Crystal	Space group	Theory	Remark	ΔE vs. BCC [meV/atom]
Cr	Fm-3m	GGA-PBEsol	doubtful	410.9